First-principles data

| Crystal | Case | Theory | Remark | Result |
|---|---|---|---|---|
| amorphous SiO2 with 4.1 OH/nm² | bis(diethylamino)silane adsorbed, 1.45 nm² supercell | rev-vdW-DF2//r2SCAN+rVV10 | not checked against measurements; one patch of a glass that a learned potential made; the reference surface relaxed to a lower form; the slab has a lower form | molecular adsorption energy (negative if bound) -1.11 eV |
| Mo (110), bare | MoO2Cl2 adsorbed on a full inhibitor layer of N,N-dimethylaniline (bound by PhNMe2 → C8H10N* + ½ H2; 2.0 per nm²), 1.54 nm² periodic slab, gas held at 10 Pa | transition-state theory on rev-vdW-DF2//r2SCAN+rVV10 | not checked against measurements; with estimated vibrations | log10 of the equilibrium fractional coverage by the intact molecule, ignoring reactions (400 °C) 0.0 |
| the reaction SiCl3* → SiCl2* + Cl* on Si-terminated tetragonal MoSi2(112) | - | harmonic transition-state theory on rev-vdW-DF2 | this method missed its lab check on barriers | log10 of the forward rate constant in s⁻¹ (200 °C) 10.1; log10 of the forward rate constant in s⁻¹ (300 °C) 10.5; log10 of the forward rate constant in s⁻¹ (400 °C) 10.8; log10 of the backward rate constant in s⁻¹ (300 °C, per site at unit coverages) 7.6 |
| Ru (0001), bare | reaction C7H5O* + H2O → benzaldehyde + OH* at a full inhibitor layer of benzaldehyde (bound by benzaldehyde → C7H5O* + ½ H2; 2.5 per nm²), 1.57 nm² periodic slab, gas held at 10 Pa | transition-state theory on rev-vdW-DF2//r2SCAN+rVV10 | r2SCAN+rVV10 missed its lab check on layers' densities and losses; includes a rearrangement of the surface; the loss may only thin the layer; with estimated vibrations | log10 of the net rate per site in s⁻¹, ignoring competing reactions (150 °C) -21.4; log10 of the net rate per site in s⁻¹, ignoring competing reactions (250 °C) -15.9; log10 of the net rate per site in s⁻¹, ignoring competing reactions (350 °C) -12.1; log10 of the net rate per site in s⁻¹, ignoring competing reactions (450 °C) -9.4 |
| 4H-silicon carbide | carbon-oxygen pair (C_{i}–O_{i}), 4H polytype, charge 0, C1 symmetry, local vibrational mode: the 6th highest of 6, in a phonon gap | DFT-r2SCAN | its lab check passed, but had no case like this | harmonic wavenumber 650 cm-1; harmonic wavenumber (³⁰Si in place of ²⁸Si at a Si 1.72 Å from the defect's C) 646 cm-1 |
| gas-phase reaction Ir(iPr-amd)3 + H2O → Ir(OH)(iPr-amd)2 + HiPr-amd | iPr-amd: N,N'-diisopropylacetamidinato | transition-state theory on PBE0-D3(BJ) | not checked against measurements; the saddle lies below the separated products; the barrier from the reactants' complex may be much higher | log10 of the rate per molecule in s⁻¹ under 100 Pa of the co-reactant (200 °C) -7.8; log10 of the rate per molecule in s⁻¹ under 100 Pa of the co-reactant (300 °C) -6.0; log10 of the rate per molecule in s⁻¹ under 100 Pa of the co-reactant (400 °C) -4.8 |
| amorphous multicomponent oxide with In, Ga and Zn cations in a mole ratio of 3:1:1 | O atom (bonded to 4 In; 3.01 Å from the defect) at an O vacancy (charge 0; the missing O was bonded to 2 In, 1 Ga and 1 Zn; nearest metals In at 1.4 Å, Ga at 1.7 Å, Zn at 2.5 Å, In at 2.5 Å and In at 3.7 Å) | HSE06 on r2SCAN geometries | such values missed their lab check; a learned potential made the glass | quadrupole coupling C_Q of ¹⁷O -1.68 MHz |
| (NH2 + H)/AlN(10-10) at full coverage (one NH2 atop each surface Al, one H atop each surface N) | band of the Al-N stretch of NH bonded to Al and Hf (mixed with the motion of the slab's own bonds; one mode per cell) at the reacting site after the step N-H* + Hf(NMe2)4 → N-Hf(NMe2)3* + HNMe2, cell area 0.9 nm² | rev-vdW-DF2 | the product may have lower forms | harmonic wavenumber 796 cm-1 |
| Si(CH3)3-NHSiH3 cluster model of SiCN at the first transition state of silicon–nitrogen bond scission by HF2⁻ in water | 3 further explicit waters, etchant at 1 mol/L, associative path; at this point: Si-F forms | ωB97M-V/SMD//B3LYP-D4 | - | Si-N Wiberg bond order (bond to the leaving group) 0.54; intrinsic atomic orbital charge on the central Si 1.48 e; intrinsic atomic orbital charge on the leaving N -0.97 e; Si-F Wiberg bond order (forming bond) 0.10 |
| substitutional Si at an inner N site in a freestanding WSi2N4 monolayer | - | DFT-HSE06 | the same atoms are lower as another defect; such sites, shapes and spins missed their lab check | net spin moment (charge 0) 1 μB; net spin moment (charge -1) 0.0 μB |
| wurtzite Al0.67Sc0.33N with Zn on 4.17% of the cation sites and O on 4.17% of the anion sites | stress-free, one quasi-random Al30Sc16Zn2N46O2 cell | r2SCAN+rVV10 | - | density 3.508 g/cm³; effective polar phonon frequency (perpendicular to c) 605 cm-1; effective polar phonon frequency (along c) 453 cm-1 |
| gas-phase reaction InMe3(NH2Me) → InMe3 + MeNH2 | - | ωB97M(2)//PBE0-D3(BJ) | this method missed its lab check | bond dissociation enthalpy at 298 K 73.4 kJ/mol |
| dissociation of adsorbed CH3OH into adsorbed CH3O and H on Cl-precovered Rh(111) (6.0 Cl atoms per nm²) | surface cell area 1.01 nm² | harmonic transition-state theory on optB88-vdW//rev-vdW-DF2 | the same calculation in rev-vdW-DF2 missed its lab check on clean surfaces' barriers | log10 of the forward rate constant in s⁻¹ (200 °C) 3.2; log10 of the forward rate constant in s⁻¹ (300 °C) 4.9; log10 of the forward rate constant in s⁻¹ (400 °C) 6.1; log10 of the backward rate constant in s⁻¹ (300 °C, per site at unit coverages) 8.9; log10 of the reaction probability per collision from the gas (300 °C, if the layer doesn't block it) -4.9 |
| gaseous Ga(iPrCp)3 | - | PBE0-D3(BJ) | - | shortest Ga-C distance (centre to ligand) 2.014 Å; longest Ga-C distance (centre to ligand) 3.357 Å; intrinsic atomic orbital charge on the central Ga 0.88 e; Bader charge on the central Ga 1.30 e |
| hexagonal SiC (4H, P6₃mc) containing 7.6×10²⁰ As atoms/cm³ in place of 1.56% of the Si atoms | periodic array of neutral dopants, site beside 4 C (quasi-cubic), at the undoped r2SCAN lattice, site symmetry 3m | DFT-r2SCAN | not checked against measurements; another form is close in energy, and other methods may prefer it | lattice strain along c if the cell were freed 0.078 %; lattice strain perpendicular to c if the cell were freed 0.070 %; linear lattice strain per dopant density 0.96 Å³; calculated change in the band gap from the dopants' lattice strain alone 0.000 eV |
| am-InGaZnO4 | Zn atom (neighbours O at 1.90, 1.96 and 2.10 Å; H at 1.72 Å; nearest metal Zn at 2.94 Å; 1.72 Å from the defect) at an O vacancy holding one H (charge -1; as H on metal; the missing O was bonded to 3 In and 1 Zn; nearest metals In at 2.1 Å, Zn at 2.3 Å, In at 2.5 Å, In at 2.8 Å and Ga at 3.0 Å) | HSE06 on r2SCAN geometries | such values missed their lab check; a learned potential made the glass; it may ionize in a larger cell; metals trap two of the electrons, and in HSE06 such forms are almost never as stable as charge +1; includes a lasting rearrangement of the glass | quadrupole coupling C_Q of ⁶⁷Zn 24.1 MHz; field-gradient asymmetry η 0.14 |
| fluorine incorporated in place of oxygen in the amorphous In2O3 network | O site with original O–In bond lengths of 2.05, 2.11, 2.20 and 2.23 Å, EF at the CBM, referenced to ½F2 and ½O2 | HISS | a learned potential made the glass; not checked against measurements; one site in one model | formation energy (charge +1) -1.16 eV |
| the gas-phase ligand exchange SiHCl3 + BH3 → SiH2Cl2 + BH2Cl | - | r2SCAN-D4//ωB97X-D3(BJ) | not checked against measurements | reaction enthalpy at 298 K -6.8 kJ/mol |
| OH⁻ attack on a Ge(OH)3-SnH3 cluster representing GeSn with Ge–Sn bond rupture in aqueous medium | explicit solvation by 3 further H2O, 1 mol dm⁻³ etchant, by an associative mechanism | LC-ωPBE-D3(BJ)/SMD//B3LYP-D4 | this method missed its lab check | Gibbs energy of the reactant complex relative to the separated reactants (25 °C) 14.3 kJ/mol; Gibbs energy of the first transition state relative to the separated reactants (Ge-O forms, 25 °C) 38.9 kJ/mol; Gibbs energy of the first intermediate relative to the separated reactants (adduct, 25 °C) 24.0 kJ/mol; Gibbs energy of the second transition state relative to the separated reactants (Ge-Sn breaks, 25 °C) 67.4 kJ/mol; Gibbs energy of the second intermediate relative to the separated reactants (with the bond broken and a new group on the center, 25 °C) 53.8 kJ/mol; Gibbs energy of the third transition state relative to the separated reactants (H transfer, 25 °C) 82.9 kJ/mol |
| CoSi2 | (223) surface, fluorite structure, unreconstructed, terrace ending in a whole Si-Co-Si layer, vicinal to (111), lowest-energy edge termination in PBEsol at midway chemical potentials, whose least coordinated atom is Si with 5 neighbours, with 1 more Si atom per period than the crystal and its terraces would have | RPBE on rescaled PBEsol geometries | not checked against measurements | work function 4.85 eV |
| polar Ab Bc configuration of parallel bilayer BN | +2% in-plane biaxial strain, sites labeled bottom to top, uppercase for anions and lowercase for cations | optB86b-vdW | not checked against measurements; sensitive to the choice of valence shells | interlayer spacing between the facing atomic planes 3.267 Å |
| amorphous Si4O5N2 | reaction Si-N + H2O → Si-OH + H-N of one molecule with one Si-N bond, at one 1.73 Å bond picked as typical, with the attacked Si bonded to 2 O and 2 N, and the leaving N to 3 Si at angles of 107° and 129° to the bond, at the transition state | r2SCAN+rVV10 | a learned potential made the glass; the attacked bond doesn't fully break | Bader charge of the attacked Si 3.19 e; Bader charge of the leaving N -2.17 e; Bader charge of the molecule's O -1.38 e; Bader charge of the transferred H 0.55 e |
| monoclinic HfO2(-111) hydroxylated to 2.3 bridged and 2.3 terminal OH groups/nm² | surface O atom (bonded to Hf, and to Hf of the adsorbate; accepting an H bond from O; level with the adsorbate-free surface's top heavy atom) beside the adsorbed product of the step O-H* + Hf(MeCp)2Me(OMe) → O-Hf(MeCp)Me(OMe)* + MeCpH, surface coverage 0.76 nm⁻² | PBEsol ΔSCF on r2SCAN+rVV10 geometries | its lab check passed, but had no case like this; the product may have lower forms | core-level O 1s binding energy (from the vacuum level of the adsorbate-free surface, calibrated to one measured line) 534.92 eV; core-level O 1s binding-energy shift (relative to the substrate's own line) -0.43 eV |
| gaseous TaCl2(OH) | name: dichloro(hydroxo)tantalum | binary-encounter-Bethe (BEB) theory on Hartree-Fock orbitals with an ωB97M-V threshold | not checked against measurements; Hartree-Fock's electronic state may differ from DFT's; a ground state's spin is unsure; spin-contaminated | peak total electron-impact ionization cross section 12.8 Å²; electron energy at the peak of the ionization cross section 72 eV |